Simulation summary

| crystal | system | theory | remark | result |
|---|---|---|---|---|
| the reaction AlH3(N(CH3)3)* → AlH2(N(CH3)3)* + H* on Al/Ni-terminated NiAl(110) precovered with 1.2 iPr-dad per nm² | 1.64 nm² cell, iPr-dad: 1,4-diisopropyl-1,4-diazabutadiene | rev-vdW-DF2 | this method missed its lab check on clean surfaces' barriers | barrier height from the adsorbed reactant to the transition state 0.07 eV; saddle-point energy with respect to the gaseous reactant -1.71 eV |
| reaction Ru(CH2CHCHCH2)(PhEt)* → Ru(cyclo[C(CHCH3)CHCHCHCHCH])(CH2CHCHCH2)* + H* on Ru(0001) precovered with 10.1 H per nm² | 1.59 nm² cell, PhEt: ethylbenzene | RPBE//rev-vdW-DF2 | an adsorbate's ring lies on the surface, and has nearly left its metal; the search may have missed a lower arrangement of the layer | barrier height from the adsorbed reactant to the transition state 0.73 eV |
| CCHCHCHCCHCHC(ads) → CCHCHCCCHCHC(ads) + H(ads) on the Pt(111) surface | - | RPBE//rev-vdW-DF2 | - | barrier height from the adsorbed reactant to the transition state 0.49 eV |
| RuO₄* → RuO₃* + O* step on CsCl-type RuSi(110) with Ru/Si termination and 16.5 Ru atoms nm⁻² of precoverage | 0.97 nm² cell | optB88-vdW//rev-vdW-DF2 | the same calculation in rev-vdW-DF2 missed its lab check on clean surfaces' barriers; the surface itself rearranges; it may split as it lands; the program warned about an electronic state | barrier height from the adsorbed reactant to the transition state 0.17 eV |
| the reaction SiH3N(CH3)2* → N(CH3)2* + SiH3* on Si-terminated TaSi2(10-12) precovered with 6.5 I per nm² | 1.53 nm² cell | r2SCAN+rVV10//rev-vdW-DF2 | the same calculation in rev-vdW-DF2 missed its lab check on clean surfaces' barriers; the surface itself rearranges; an adsorbed state may be short-lived; it may split as it lands; the layer rearranges into a higher form than its reference, and a lower one may exist; the search may have missed a lower arrangement of the layer | barrier height from the adsorbed reactant to the transition state 3.11 eV |
| reaction Al(CH3CH(CH2)CH3)* → Al* + CH3CH(CH2)CH3* on Al-terminated D023-ZrAl3(110) | - | r2SCAN+rVV10//rev-vdW-DF2 | the same calculation in rev-vdW-DF2 missed its lab check | barrier height from the adsorbed reactant to the transition state 0.84 eV |
| reaction Al(N(CH3)2)3* → Al(N(CH3)2)2* + N(CH3)2* on Al/Sc-terminated Al3Sc(111) precovered with 3.4 N(CH3)2 per nm² | 2.03 nm² cell | RPBE//rev-vdW-DF2 | the layer rearranges into a higher form than its reference, and a lower one may exist; the reactant is unbound in this method, so this means little | barrier height from the adsorbed reactant to the transition state 2.40 eV |
| the reaction SiCl3OC(CH3)(CHC(CH3)(O))* → SiCl2OC(CH3)(CHC(CH3)(O))* + Cl* on Co/Si-terminated CoSi2(110) | - | optB88-vdW//rev-vdW-DF2 | the same calculation in rev-vdW-DF2 missed its lab check; a lower, chelated state may have been missed; DFT didn't follow the whole path | barrier height from the adsorbed reactant to the transition state 0.53 eV |